Hf3SnTi2 [Cmmm, #65]
functional: r2SCAN meta-GGA
Ti-site V_zz: 2.02 ×10²¹ V/m²
η_Q(Ti): 0.64
Ti quadrupolar coupling magnitude: 12.1 MHz
frequency of the uppermost Ti NQR line: 2.47 MHz
Sn-site V_zz: -5.18 ×10²¹ V/m²
η_Q(Sn): 0.88

BiP2S7Tl [P21/c, #14]
functional: HSE06 hybrid DFT
computed band gap: 3.0 eV

CaLaMg4Ir2 [Amm2]
functional: r2SCAN meta-GGA
Drude plasma frequency: 3.39 eV
v_F,rms: 4.55 ×10⁵ m/s
ρλ: 20.9 ×10⁻¹⁶ Ω m²
lowest free-carrier plasma energy: 2.60 eV
max. plasma freq.: 3.72 eV
product of resistivity and electron mean free path along the most favourable axis: 16.5 ×10⁻¹⁶ Ω m²

MnO6Pt2 [P-31m, #162]
functional: r2SCAN meta-GGA
formation energy per atom: -0.9 eV atom⁻¹

Br2F5 [P-1]
functional: r2SCAN+rVV10 shifted to the HSE06 gap
RI at 589 nm (vibration direction 50° from a): 1.66
index of refraction at 589 nm along a principal axis tilted 35° from b: 2.04
RI at 589 nm (vibration direction 48° from a): 2.89

AuPdSi2Sr [I-4m2, #119]
functional: r2SCAN meta-GGA
optical absorption per unit volume of a small spherical particle in water between 400 and 700 nm: 26 μm²/μm³
optical absorption per unit volume of a small spherical particle in water between 700 and 1350 nm: 7.3 μm²/μm³

YTh3O8 [C2/m]
functional: HSE06 hybrid DFT
computed direct band gap: 2.05 eV
computed electronic band gap E_g with SOC included: 1.85 eV

LaPdGa2 [Cmmm]
functional: r2SCAN meta-GGA
La 5d partial density of states at the Fermi level per eV per La atom: 0.76
La 4f partial density of states at the Fermi level per eV per La atom: 0.074
Pd 4d partial density of states at the Fermi level per eV per Pd atom: 0.21
Ga 4s partial density of states at the Fermi level per eV per Ga atom: 0.023
Ga 4p partial density of states at the Fermi level per eV per Ga atom: 0.47

Ga9Ru5Sm2 [I4/mmm, #139]
functional: r2SCAN meta-GGA
Drude plasma frequency: 2.30 eV
v_F,rms: 3.97 ×10⁵ m/s
ρλ: 43.0 ×10⁻¹⁶ Ω m²
lowest free-carrier plasma energy: 2.19 eV
max. plasma freq.: 2.50 eV
product of resistivity and electron mean free path along the most favourable axis: 40.1 ×10⁻¹⁶ Ω m²

BaGaPdSr [R3m, #160]
functional: r2SCAN+rVV10
site-projected magnetic moment of Pd: 0.07 Bohr magnetons
site-projected magnetic moment of Ga: 0.06 Bohr magnetons

InPPd3 [P1, #1]
functional: HSE06 hybrid DFT
computed electronic band gap E_g with SOC included: 0.00 eV

AcB12Sr [Fm-3m, #225]
functional: r2SCAN meta-GGA
reflectance at 450 nm: 27 %
reflectance at 550 nm: 19 %
reflectance at 633 nm: 11 %
reflectance at 650 nm: 10 %

Ca2CuRh4Sb3 [P-4m2, #115]
functional: r2SCAN meta-GGA
Drude plasma frequency: 3.66 eV
v_F,rms: 4.24 ×10⁵ m/s
ρλ: 17.1 ×10⁻¹⁶ Ω m²
lowest free-carrier plasma energy: 3.41 eV
max. plasma freq.: 3.78 eV
product of resistivity and electron mean free path along the most favourable axis: 15.5 ×10⁻¹⁶ Ω m²

Y3Pd3Al2 [P63/mcm]
functional: r2SCAN meta-GGA
ρλ figure of merit along the worst transport axis: 29.3 ×10⁻¹⁶ Ω m²

Ca2HfSe4 [Pbam]
functional: r2SCAN+rVV10
average net Bader charge per Ca atom: 1.50 e
average net Bader charge per Hf atom: 2.15 e
average net Bader charge per Se atom: -1.29 e

LiMnNp2O8 [Cmmm, #65]
functional: r2SCAN shifted to the HSE06 gap
computed absorption edge offset above E_g: 0.59 eV
direct-transition absorption onset at α = 10 × 10⁴ cm⁻¹: 3.72 eV
coefficient of direct absorption for 589 nm light: 0.00 per μm
ideal PCE at 0.5 μm absorber thickness (direct transitions only): 5.7 %